Calculated properties

Within r²SCAN molecular dynamics, the recoil ejection of CuCl from the surface of initially bare Cu(110), then modified (added Cl: 8.4 per nm²) (kick along the outward normal to the group CuCl as a whole with ligands that it shared with its neighbours, which has 7 Cu-Cu, 1 Cu-Cl and 2 Cl-Cu bonds to the surface and whose Cu lies 1.82 Å below the highest atom, 0.72 nm² cell at 0 K, one trajectory after a recoil of 5.587 eV) is found to have an out-of-plane translational kinetic energy of the CuCl group at time 141.97 fs of 1.78 eV, an out-of-plane translational kinetic energy of the CuCl group at time 167.93 fs of 1.38 eV, an out-of-plane translational kinetic energy of the CuCl group at time 203.66 fs of 0.93 eV and an out-of-plane translational kinetic energy of the CuCl group at time 243.84 fs of 0.71 eV.